Calculations on a Fe1 Ni2 Rh1(100) slab (space group I4/mmm) (3.6 Å film) with HSE06 yield a net moment of 1.6 μB per atom.

With r²SCAN+rVV10, we obtain for a L12 ScRh₃(311) slab (5.8 Å film) a work function of 4.1 eV.

Calculations on an Ac1 Na1 Pb2 S4(100) slab (space group I4/mmm) (5.9 Å film) with PBEsol yield an ionization potential of 4.4 eV.

With r2SCAN, we obtain for the (001) surface of CoGa2 (space group Cmcm) (22.4 Å film) a density of states within about 0.2 eV of the Fermi level of 0.424 states/eV per atom.

With r2SCAN, we obtain for ordered AlAs₀.₂₅Sb₀.₇₅ (space group I4̄2m) a lattice constant a of 6.053 Å and a lattice constant c of 24.18 Å.

Calculations on Ga4Al2AsSb5 (space group C2) with PBEsol yield an energy of formation of -0.1 eV per atom.

With SevenNet-l3i5 (machine-learned potential), we obtain for a Nᵢ⁰ center in Cu1 Pd12 Sn6 (space group R3̄) (38-atom cell, from the pure elements) a defect formation energy of 1.7 eV.

With r2SCAN, we obtain for Ag6BiAsO8 (space group R3) a volume of 14 Å³ per atom.

With SOGGA11, we obtain for a Zn(Pt)⁰ center in Pt1 Y2 Zn5 (space group P2₁/m) (32-atom cell, from the pure elements) (remark: doubtful: it includes the strain energy of another functional's geometry) a defect formation energy of 1.4 eV.

With MS0, we obtain for a S(Te) center (6-fold site) in Nb3 Te4 (space group P6₃/m) (1 in 16) (remark: doubtful: it includes the strain energy of another functional's geometry) a substitution energy of -0.8 eV.

Calculations on a (0001) film of Sc2Ni6Si (about 11 Å thick (on the ordered crystal's own axes), with Fe for the outermost Ni) with HISS yield a calculated band gap of 0.0 eV.

With OFR2, we obtain for a Sb(P) center in wurtzite indium monophosphide (space group P6₃mc) (1 in 18) (remark: doubtful: it includes the strain energy of another functional's geometry) a substitution energy of 0.6 eV.

With r2SCAN, we obtain for Co5 Fe7 Ni1 Pd1 (space group P4mm) an elastic constant C13 of 168.0 GPa, an elastic constant C33 of 238.7 GPa, an elastic constant C44 of 130.1 GPa, a largest spin moment on one atom of 3.219 μB and a Poisson's ratio (Hill average) of 0.314.

With PET-OMat-S (machine-learned potential), we obtain for a Va(Y)⁰ center (next to 5 Au and 2 Pt) in Au3 Pt1 Y4 (space group Pmm2) (32-atom cell, from the pure elements) a defect formation energy of 2.8 eV.

Calculations on Ir4Pt5 (space group I4/mmm) with PBEsol yield an energy of formation of 0.1 eV per atom.

Calculations on a two-dimensional crystal of Hf1 S8 Sn1 V2 (space group Pm) (2 layers) with r²SCAN+D3(BJ) yield a net moment of 0.2 μB per atom.